First-principles data

hybrid DFT (HSE06) predicts that the neutral Al vacancy (site 2 of 2) in ordered IrGa0.2Al0.8 in P4/mmm (40-atom cell) has a density of states within about 0.4 eV of the Fermi level of 0.103 states/eV per atom. BEEF-vdW predicts that Mg at a substitutional site in body-centered cubic elemental tantalum (1 in 32) has a density of states within about 0.4 eV of the Fermi level of 1.290 states/eV per atom. SCAN predicts that Ni2BiSbAsP in P21 has a density of states within about 0.4 eV of the Fermi level of 0.381 states/eV per atom. DFT (r2SCAN) predicts that Se substituting for P in YPt3P in Pm (1 in 6) has a density of states within about 0.4 eV of the Fermi level of 0.462 states/eV per atom. hybrid DFT (HSE06) predicts that In3GaS4Te2 in Cm has a density of states within about 0.4 eV of the Fermi level of 0.025 states/eV per atom. hybrid DFT (HSE06) gives Ir3Rh3Ti2 in Pmmm a density of states within about 0.4 eV of the Fermi level of 0.541 states/eV per atom. DFT (LDA) gives Ti2Pt2SSe7 in P3m1 a density of states within about 0.4 eV of the Fermi level of 0.373 states/eV per atom. DFT (PBEsol) gives neutral O in an interstitial position in V5B2Ge in I4/mcm (32-atom cell) a density of states within about 0.4 eV of the Fermi level of 0.458 states/eV per atom. BEEF-vdW gives LaScCu3Ni in P3m1 a density of states within about 0.4 eV of the Fermi level of 0.736 states/eV per atom and an energy of mixing from LaScCu4 and LaScNi4 in the P6/mmm structure of -6.839 meV/atom. HSE12 gives Mo3VSe7Te in Cm a density of states within about 0.4 eV of the Fermi level of 0.279 states/eV per atom. DFT (PBEsol) predicts that the neutral Si vacancy in dimagnesium silicide in P4/nmm (24-atom cell) (remark: doubtful) has a density of states within about 0.4 eV of the Fermi level of 0.281 states/eV per atom. DFT (r2SCAN) gives Sb replacing Co in cubic Laves phase TaCo2 (1 in 16) a density of states within about 0.4 eV of the Fermi level of 1.012 states/eV per atom, a spin polarisation near the Fermi level of 1.64 %, a net spin moment of the cell of 24.47 μB and a largest spin moment on one atom of 1.571 μB. SG4 predicts that Bi replacing Si in Pt5PbSi in P4/mmm (1 in 4) has a density of states within about 0.4 eV of the Fermi level of 0.260 states/eV per atom. DFT (LDA) gives Ni substituting for Ag (site 1 of 3) in PdAu2Ag5 in Pbam (10% Ni) a density of states within about 0.4 eV of the Fermi level of 0.449 states/eV per atom. r2SCAN+rVV10 gives the neutral Nb vacancy in TiNbCo4Al2 in P-4m2 (32-atom cell) a density of states within about 0.4 eV of the Fermi level of 0.710 states/eV per atom. DFT (LDA) gives As substituting for Ta in 2H-TaSe2 in P63/mmc (1 in 8) a density of states within about 0.4 eV of the Fermi level of 0.608 states/eV per atom. DFT (PBEsol) gives ordered In0.75Al0.25P0.5Sb0.5 in Pm a density of states within about 0.4 eV of the Fermi level of 0.029 states/eV per atom. DFT (PBEsol) predicts that vanadium replacing Mo in TiMoSi3C5 in P3m1 (1 in 4) has a density of states within about 0.4 eV of the Fermi level of 0.302 states/eV per atom. hybrid DFT (HSE06) predicts that neutral Ca on the Au site in Ca2Pd3Au in R-3m (24-atom cell) has a density of states within about 0.4 eV of the Fermi level of 0.303 states/eV per atom. optB88-vdW predicts that Zn replacing Co in NbCo4Cu in F-43m (1 in 16) has a density of states within about 0.4 eV of the Fermi level of 1.218 states/eV per atom, a spin polarisation near the Fermi level of -39.08 % and a largest spin moment on one atom of 0.786 μB. hybrid DFT (HSE06) predicts that a neutral Hf-on-Ti antisite (site 2 of 3) in Hf2Ti3VN6 in Pm (24-atom cell) has a density of states within about 0.4 eV of the Fermi level of 0.225 states/eV per atom, a spin polarisation near the Fermi level of -16.07 %, a net spin moment of the cell of 4.888 μB and a largest spin moment on one atom of 2.046 μB. r2SCAN+rVV10 gives B substituting for N (site 2 of 2) in Ti7C3N4 in R-3m (25% B) a density of states within about 0.4 eV of the Fermi level of 0.331 states/eV per atom. DFT (PBEsol) predicts that W4Ta3Mo9 in Pm-3m has a density of states within about 0.4 eV of the Fermi level of 0.449 states/eV per atom and an energy of mixing from WMo3 and WTa3 in the Fm-3m structure of -95.80 meV/atom. hybrid DFT (HSE06) gives Hf replacing Nb (next to 8 Nb) in Nb3Ru in Fm-3m (1 in 24) a density of states within about 0.4 eV of the Fermi level of 0.524 states/eV per atom. DFT (r2SCAN) gives ordered In0.75Ga0.25Te in Cmmm a density of states within about 0.4 eV of the Fermi level of 0.411 states/eV per atom. DFT (PBEsol) predicts that HfZr2Ru3Co3Al3 in Imm2 has a density of states within about 0.4 eV of the Fermi level of 0.276 states/eV per atom, a shear modulus (Hill average) of 101.0 GPa, a Young's modulus (Hill average) of 259.0 GPa, a highest zone-centre vibration of the computed cell of 330.6 cm⁻¹, an energy of mixing from HfRuCoAl and ZrRuCoAl in the F-43m structure of 0.244 meV/atom and a Poisson's ratio (Hill average) of 0.282. DFT (r2SCAN) predicts that Sc6BiSe3 in P21/m has a density of states within about 0.4 eV of the Fermi level of 0.666 states/eV per atom. DFT (r2SCAN) predicts that Zn replacing Ni in MnNiN2 in I-42d (1 in 8) has a density of states within about 0.4 eV of the Fermi level of 0.665 states/eV per atom. SG4 predicts that Li replacing Zn in LaZnSi in P63/mmc (1 in 12) has a density of states within about 0.4 eV of the Fermi level of 0.622 states/eV per atom. DFT (r2SCAN) predicts that Ga3Al5N7As in Cm has a density of states within about 0.4 eV of the Fermi level of 0.026 states/eV per atom. DFT (r2SCAN) predicts that Sn replacing Al in Ca5Ag2Al in Fmmm (1 in 4) has a density of states within about 0.4 eV of the Fermi level of 0.637 states/eV per atom. hybrid DFT (HSE06) predicts that a neutral Cu-on-Ge antisite in Cu3Ge in P63/mmc (24-atom cell) has a density of states within about 0.4 eV of the Fermi level of 0.218 states/eV per atom.